Computed values

rev-vdW-DF2 run on dissociation of adsorbed PH3 into PH2* and H* on Si-terminated Mo3Si(110) (remark: not checked against measurements) finished: reaction energy with each species adsorbed separately = 0.16 eV
transition-state theory on optB88-vdW//r²SCAN+rVV10 run on amorphous SiO2 surface bearing 4.1 OH groups per nm², reaction O-H* + MoCp2H2 → O-MoH(C5H5)2* + H2 (MoCp2H2 = bis(cyclopentadienyl)dihydridomolybdenum) at a full inhibitor layer of (dimethylamino)trimethylsilane (bound by SiMe3(NMe2) + H* → SiC3H9* + C2H7N; 2.8 per nm²), less one molecule per cell,, 10 Pa gas pressure, 1.45 nm² cell (remark: not checked against measurements; a spectator ligand has slipped on or left its metal; one patch of a glass that a learned potential made; the slab has a lower form; with estimated vibrations) finished: log10 of the net rate per site in s⁻¹ at 150 °C, ignoring competing reactions = -17.6, log10 of the net rate per site in s⁻¹ at 250 °C, ignoring competing reactions = -14.3, log10 of the net rate per site in s⁻¹ at 350 °C, ignoring competing reactions = -12.0
DFT (r2SCAN) run on amorphous In-Ga-Zn-O (In:Ga:Zn = 3:2:1), O atom (neighbours Ga at 1.84 Å (which has 4 O), In at 2.15 Å (6 O), In at 2.22 Å (4 O); 5.13 Å from the defect) at an O vacancy (charge +1; the missing O was bonded to 1 In, 1 Ga and 1 Zn; nearest metals Zn at 2.1 Å, In at 2.4 Å, Ga at 2.4 Å, Ga at 2.6 Å and Zn at 3.2 Å) (remark: a learned potential made the glass; this form is never the stable one in HSE06) finished: integrated s spin density within the atom's PAW sphere = 0.005 electrons, p-projected spin density integrated over the atomic PAW sphere = 0.075 electrons
DFT (r2SCAN) run on MnP-type NiSi, F interstitial, ground-state configuration along the migration path (remark: a rival form or path lies close; not checked against measurements) finished: trace of the relaxation volume tensor = 16.0 Å³
LAK on r²SCAN geometries run on low-density a-InGaZnO4 (ρ = 4.75 g/cm³), Ga atom (neighbours O at 1.81, 1.84 and 1.85 Å; H at 1.82 Å; nearest metal Zn at 3.17 Å; 1.82 Å from the defect) with the most spin in its sphere at an O vacancy holding two H (charge +1; as H2; the missing O was bonded to 2 In, 1 Ga and 1 Zn; nearest metals Zn at 2.2 Å, Ga at 2.3 Å, In at 2.6 Å, In at 2.6 Å and Ga at 3.2 Å) (remark: not checked against measurements; a learned potential made the glass; the isotropic part lacks core polarization; this form is never the stable one in HSE06) finished: ⁶⁹Ga isotropic hyperfine coupling constant = 1507 MHz, ⁶⁹Ga hyperfine tensor eigenvalue closest to zero = 1433 MHz, intermediate-magnitude ⁶⁹Ga A-tensor principal component = 1436 MHz, ⁶⁹Ga hyperfine tensor eigenvalue of greatest magnitude = 1653 MHz
HSE06 on r²SCAN geometries run on amorphous In-Ga-Zn oxide (In:Ga:Zn = 1:1:2), In atom (bonded to 5 O and 1 H; to 5 O without the defect; 1.91 Å from the defect) at interstitial H (charge -1; as H on metal; nearest metals Zn at 1.7 Å, In at 1.9 Å, Zn at 3.2 Å, Ga at 3.3 Å and Ga at 3.3 Å) (remark: such values missed their lab check, which had only other elements; a learned potential made the glass; usually not the lowest form at this charge) finished: ¹¹⁵In NMR quadrupolar coupling parameter C_Q = 165 MHz
DFT (r2SCAN) run on LuRe2 (P63/mmc), r2SCAN structure finished: mean Fermi velocity vF = 4.66 ×10⁵ m/s
r²SCAN+rVV10 run on MeNH2 adsorbed on fluorinated monoclinic HfO2(-111), with 18.3 F per nm², non-dissociative adsorption, θ = 0.76 nm⁻² (remark: the surface is metastable, as it has a lower form; a bond of the surface opens) finished: q_ads (Bader, net) = 0.16 e, vacuum-level change caused by the adsorbate = -0.59 eV